Simulation summary

monoclinic hafnium(IV) oxide in #14, $\mathrm{Cu_{i}}$, charge 0, spin 1/2, about C1 symmetry, nucleus: Hf with 7 O at 2.08 to 2.30 Å and 1 Cu at 2.57 Å, 2.57 Å from the atom with the most spin by HSE06 (remark: hardly checked against measurements for such a metal; this charge is never the stable one; the orbital term is left out, and may be large; the isotropic part lacks core polarization) => isotropic ¹⁷⁷Hf hyperfine coupling a 25.3 MHz, axial ¹⁷⁷Hf hyperfine coupling b (A∥ = a + 2b) 8.07 MHz